DFT results

We ran r²SCAN + T-matrix and Boltzmann transport on Pt_Si in Si (silicon) (q = +1, S = 1/2, n_def = 1 × 10²⁰ cm⁻³, no scattering by free electrons or holes) (remark: this method missed its lab check on dopants that give free carriers; leaves out scattering by the defect's spin or reorientation; rough, as its electronic state depends on the k-points) and found that its mean phonon-defect scattering rate at 1 THz (mass perturbation only) is 1.3 ns⁻¹, its mean phonon-defect scattering rate at 1.5 THz (mass perturbation only) is 12 ns⁻¹, its mean phonon-defect scattering rate at 2 THz (mass perturbation only) is 140 ns⁻¹, its mean phonon-defect scattering rate at 3 THz (mass perturbation only) is 160 ns⁻¹, its mean phonon-defect scattering rate at 4 THz (mass perturbation only) is 77 ns⁻¹ and its mean phonon-defect scattering rate at 6 THz (mass perturbation only) is 74 ns⁻¹.
When C on B's site in zinc-blende BP (space group F-43m) (charge +1, no free-carrier scattering, 1e20 defects/cm³) is calculated with HSE06 (partly with r²SCAN force constants) + T-matrix and Boltzmann transport (remark: the same calculation in r2SCAN missed its lab check on dopants that give free carriers), the mean phonon-defect scattering rate at 1.5 THz (mass perturbation only) is 5e-05 ns⁻¹, the mean phonon-defect scattering rate at 2 THz (mass perturbation only) is 0.00016 ns⁻¹, the mean phonon-defect scattering rate at 3 THz (mass perturbation only) is 0.00086 ns⁻¹, the mean phonon-defect scattering rate at 4 THz (mass perturbation only) is 0.0029 ns⁻¹, the mean phonon-defect scattering rate at 6 THz (mass perturbation only) is 0.022 ns⁻¹ and the mean phonon-defect scattering rate at 8 THz (mass perturbation only) is 0.096 ns⁻¹.
When Ca_Hf in monoclinic hafnium oxide (N_defect = 1e20 cm^-3, charge state -2, free-carrier scattering omitted) is calculated with PBEsol (partly with r²SCAN force constants) + T-matrix and Boltzmann transport (remark: the same calculation in r2SCAN missed its lab check on dopants that give free carriers; the host's anharmonic force constants fit less well than usual), the mean phonon-defect scattering rate at 1.5 THz (mass perturbation only) is 0.65 ns⁻¹, the mean phonon-defect scattering rate at 2 THz (mass perturbation only) is 2.0 ns⁻¹, the mean phonon-defect scattering rate at 3 THz (mass perturbation only) is 11 ns⁻¹, the mean phonon-defect scattering rate at 4 THz (mass perturbation only) is 36 ns⁻¹, the mean phonon-defect scattering rate at 6 THz (mass perturbation only) is 50 ns⁻¹ and the mean phonon-defect scattering rate at 8 THz (mass perturbation only) is 25 ns⁻¹.
When Pd_Si in 3C-silicon carbide (N_defect = 1e20 cm^-3, charge state +2, free-carrier scattering omitted) is calculated with HSE06 (partly with r²SCAN force constants) + T-matrix and Boltzmann transport (remark: the same calculation in r2SCAN missed its lab check on dopants that give free carriers; from a small supercell, whose images affect the defect strongly), the mean phonon-defect scattering rate at 2 THz (mass perturbation only) is 0.64 ns⁻¹, the mean phonon-defect scattering rate at 3 THz (mass perturbation only) is 4.8 ns⁻¹, the mean phonon-defect scattering rate at 4 THz (mass perturbation only) is 30 ns⁻¹, the mean phonon-defect scattering rate at 6 THz (mass perturbation only) is 350 ns⁻¹, the mean phonon-defect scattering rate at 8 THz (mass perturbation only) is 89 ns⁻¹ and the mean phonon-defect scattering rate at 12 THz (mass perturbation only) is 58 ns⁻¹.
We ran r²SCAN + T-matrix and Boltzmann transport on Ta_Ga in corundum-type gallium oxide (N_defect = 1e20 cm^-3, charge state +2, free-carrier scattering omitted) (remark: this method missed its lab check on dopants that give free carriers) and found that its mean phonon-defect scattering rate at 1.5 THz (mass perturbation only) is 0.87 ns⁻¹, its mean phonon-defect scattering rate at 2 THz (mass perturbation only) is 4.2 ns⁻¹, its mean phonon-defect scattering rate at 3 THz (mass perturbation only) is 90 ns⁻¹, its mean phonon-defect scattering rate at 4 THz (mass perturbation only) is 64 ns⁻¹, its mean phonon-defect scattering rate at 6 THz (mass perturbation only) is 43 ns⁻¹ and its mean phonon-defect scattering rate at 8 THz (mass perturbation only) is 40 ns⁻¹.
We ran HSE06 (partly with r²SCAN force constants) + T-matrix and Boltzmann transport on C_Al in α-alumina (neutral, off-center C, 1 unpaired electron, defect concentration 1×10²⁰ cm⁻³) (remark: the same calculation in r2SCAN missed its lab check; leaves out scattering by the defect's spin or reorientation) and found that its mean phonon-defect scattering rate at 2 THz (mass perturbation only) is 0.022 ns⁻¹, its mean phonon-defect scattering rate at 3 THz (mass perturbation only) is 0.11 ns⁻¹, its mean phonon-defect scattering rate at 4 THz (mass perturbation only) is 0.37 ns⁻¹, its mean phonon-defect scattering rate at 6 THz (mass perturbation only) is 2.2 ns⁻¹, its mean phonon-defect scattering rate at 8 THz (mass perturbation only) is 11 ns⁻¹ and its mean phonon-defect scattering rate at 12 THz (mass perturbation only) is 18 ns⁻¹.
When Sb_P in GaP (gallium phosphide) (neutral, defect concentration 1 × 10²⁰ cm⁻³) is calculated with PBEsol (partly with r²SCAN force constants) + T-matrix and Boltzmann transport (remark: the same calculation in r2SCAN missed its lab check), the mean phonon-defect scattering rate at 0.5 THz (mass perturbation only) is 0.019 ns⁻¹, the mean phonon-defect scattering rate at 1 THz (mass perturbation only) is 0.41 ns⁻¹, the mean phonon-defect scattering rate at 1.5 THz (mass perturbation only) is 3.6 ns⁻¹, the mean phonon-defect scattering rate at 2 THz (mass perturbation only) is 34 ns⁻¹ and the mean phonon-defect scattering rate at 3 THz (mass perturbation only) is 22 ns⁻¹.
We ran r²SCAN + T-matrix and Boltzmann transport on Be on Zn's site in wurtzite ZnO (space group P63mc) (neutral, 1e20 defects/cm³) (remark: this method missed its lab check) and found that its mean phonon-defect scattering rate at 1.5 THz (mass perturbation only) is 0.56 ns⁻¹, its mean phonon-defect scattering rate at 2 THz (mass perturbation only) is 1.6 ns⁻¹, its mean phonon-defect scattering rate at 3 THz (mass perturbation only) is 12 ns⁻¹ and its mean phonon-defect scattering rate at 4 THz (mass perturbation only) is 32 ns⁻¹.
When Fe_Si in β-silicon nitride (space group P63/m) (defect density 1e20 cm-3, -1 charge state, 5 unpaired spins, electron-phonon scattering not included) is calculated with HSE06 (partly with r²SCAN force constants) + T-matrix and Boltzmann transport (remark: the same calculation in r2SCAN missed its lab check on dopants that give free carriers; leaves out scattering by the defect's spin or reorientation; this method makes the pure crystal's conductivity far too high), the mean phonon-defect scattering rate at 2 THz (mass perturbation only) is 0.14 ns⁻¹, the mean phonon-defect scattering rate at 3 THz (mass perturbation only) is 1.0 ns⁻¹, the mean phonon-defect scattering rate at 4 THz (mass perturbation only) is 2.9 ns⁻¹, the mean phonon-defect scattering rate at 6 THz (mass perturbation only) is 29 ns⁻¹, the mean phonon-defect scattering rate at 8 THz (mass perturbation only) is 45 ns⁻¹ and the mean phonon-defect scattering rate at 12 THz (mass perturbation only) is 34 ns⁻¹.
When Sn on Ge's site in zinc-blende GeSi (space group F-43m) (ordered model, neutral, 1e20 defects/cm³) is calculated with r²SCAN + T-matrix and Boltzmann transport (remark: this method missed its lab check; the real, disordered material conducts heat much less well), the mean phonon-defect scattering rate at 0.5 THz (mass perturbation only) is 0.0040 ns⁻¹, the mean phonon-defect scattering rate at 1 THz (mass perturbation only) is 0.075 ns⁻¹, the mean phonon-defect scattering rate at 1.5 THz (mass perturbation only) is 0.52 ns⁻¹, the mean phonon-defect scattering rate at 2 THz (mass perturbation only) is 3.1 ns⁻¹, the mean phonon-defect scattering rate at 3 THz (mass perturbation only) is 32 ns⁻¹ and the mean phonon-defect scattering rate at 4 THz (mass perturbation only) is 17 ns⁻¹.
We ran PBEsol (partly with r²SCAN force constants) + T-matrix and Boltzmann transport on N_O in bixbyite indium oxide (neutral charge state, 1 unpaired electron, defect concentration 1 × 10²⁰ cm⁻³) (remark: the same calculation in r2SCAN missed its lab check; leaves out scattering by the defect's spin or reorientation) and found that its mean phonon-defect scattering rate at 0.5 THz (mass perturbation only) is 5e-06 ns⁻¹, its mean phonon-defect scattering rate at 1 THz (mass perturbation only) is 7.6e-05 ns⁻¹, its mean phonon-defect scattering rate at 1.5 THz (mass perturbation only) is 0.00037 ns⁻¹, its mean phonon-defect scattering rate at 2 THz (mass perturbation only) is 0.0012 ns⁻¹, its mean phonon-defect scattering rate at 3 THz (mass perturbation only) is 0.0037 ns⁻¹ and its mean phonon-defect scattering rate at 4 THz (mass perturbation only) is 0.0047 ns⁻¹.
When Fe_Zn in rhombohedral ZnInGaO4 (indium gallium zinc oxide) (space group R3m) (ordered configuration, +1 charge state, 5 unpaired spins, carrier scattering excluded, defect density 1e20 cm⁻³) is calculated with r²SCAN + T-matrix and Boltzmann transport (remark: this method missed its lab check on dopants that give free carriers; leaves out scattering by the defect's spin or reorientation; the real, disordered material conducts heat much less well), the mean phonon-defect scattering rate at 0.5 THz (mass perturbation only) is 0.00011 ns⁻¹, the mean phonon-defect scattering rate at 1 THz (mass perturbation only) is 0.0019 ns⁻¹, the mean phonon-defect scattering rate at 1.5 THz (mass perturbation only) is 0.010 ns⁻¹, the mean phonon-defect scattering rate at 2 THz (mass perturbation only) is 0.044 ns⁻¹, the mean phonon-defect scattering rate at 3 THz (mass perturbation only) is 0.64 ns⁻¹ and the mean phonon-defect scattering rate at 4 THz (mass perturbation only) is 2.2 ns⁻¹.
When Mn_Ga in GaN (gallium nitride) (defect density 1e20 cm-3, -1 charge state, 5 unpaired spins, electron-phonon scattering not included) is calculated with PBEsol (partly with r²SCAN force constants) + T-matrix and Boltzmann transport (remark: the same calculation in r2SCAN missed its lab check on dopants that give free carriers; leaves out scattering by the defect's spin or reorientation), the mean phonon-defect scattering rate at 1 THz (mass perturbation only) is 0.0022 ns⁻¹, the mean phonon-defect scattering rate at 1.5 THz (mass perturbation only) is 0.011 ns⁻¹, the mean phonon-defect scattering rate at 2 THz (mass perturbation only) is 0.037 ns⁻¹, the mean phonon-defect scattering rate at 3 THz (mass perturbation only) is 0.22 ns⁻¹, the mean phonon-defect scattering rate at 4 THz (mass perturbation only) is 1.2 ns⁻¹ and the mean phonon-defect scattering rate at 6 THz (mass perturbation only) is 7.1 ns⁻¹.
When H_O in baddeleyite (zirconia) (three-coordinate oxygen site, charge state +1, defect density 1 × 10^20 cm^-3, without electron-phonon scattering) is calculated with r²SCAN + T-matrix and Boltzmann transport (remark: this method missed its lab check on dopants that give free carriers; the host's anharmonic force constants fit less well than usual), the mean phonon-defect scattering rate at 1.5 THz (mass perturbation only) is 0.016 ns⁻¹, the mean phonon-defect scattering rate at 2 THz (mass perturbation only) is 0.050 ns⁻¹, the mean phonon-defect scattering rate at 3 THz (mass perturbation only) is 0.32 ns⁻¹, the mean phonon-defect scattering rate at 4 THz (mass perturbation only) is 3.5 ns⁻¹, the mean phonon-defect scattering rate at 6 THz (mass perturbation only) is 9.7 ns⁻¹ and the mean phonon-defect scattering rate at 8 THz (mass perturbation only) is 24 ns⁻¹.
We ran PBEsol (partly with r²SCAN force constants) + T-matrix and Boltzmann transport on F_N in c-boron nitride (N_defect = 1e20 cm^-3, charge state +2, free-carrier scattering omitted) (remark: the same calculation in r2SCAN missed its lab check on dopants that give free carriers) and found that its mean phonon-defect scattering rate at 3 THz (mass perturbation only) is 0.0037 ns⁻¹, its mean phonon-defect scattering rate at 4 THz (mass perturbation only) is 0.012 ns⁻¹, its mean phonon-defect scattering rate at 6 THz (mass perturbation only) is 0.069 ns⁻¹, its mean phonon-defect scattering rate at 8 THz (mass perturbation only) is 0.25 ns⁻¹, its mean phonon-defect scattering rate at 12 THz (mass perturbation only) is 2.1 ns⁻¹ and its mean phonon-defect scattering rate at 16 THz (mass perturbation only) is 9.2 ns⁻¹.
We ran r²SCAN + T-matrix and Boltzmann transport on Mg on Al's site in zinc-blende AlAs (space group F-43m) (charge -1, no free-carrier scattering, 1e20 defects/cm³) (remark: this method missed its lab check on dopants that give free carriers) and found that its mean phonon-defect scattering rate at 0.5 THz (mass perturbation only) is 2e-05 ns⁻¹, its mean phonon-defect scattering rate at 1 THz (mass perturbation only) is 0.00035 ns⁻¹, its mean phonon-defect scattering rate at 1.5 THz (mass perturbation only) is 0.0021 ns⁻¹, its mean phonon-defect scattering rate at 2 THz (mass perturbation only) is 0.0095 ns⁻¹, its mean phonon-defect scattering rate at 3 THz (mass perturbation only) is 0.10 ns⁻¹ and its mean phonon-defect scattering rate at 4 THz (mass perturbation only) is 0.10 ns⁻¹.